Simulation summary

We ran DD-r2SCAN on an Au interstitial in sapphire (alumina) (total magnetic moment 0 μB for q = +1 and 1 μB for q = 0, metastable configuration at q = 0) (remark: one charge is never the lowest (negative U); it has rearranged away from the named sites) and found that its ΔQ in the one-dimensional configuration coordinate diagram (+1/0) is 4.60 amu^½ Å and its maximum displacement of any atom between the q = +1 and q = 0 geometries is 0.44 angstrom.
When Si-site Nb in β-silicon nitride (space group P6_3/m) (net magnetization 1 μB (q = 0), 2 μB (q = -1)) is calculated with DD-r2SCAN, the ΔQ in the one-dimensional configuration coordinate diagram (0/-1) is 1.89 amu^½ Å and the maximum displacement of any atom between the q = 0 and q = -1 geometries is 0.16 angstrom.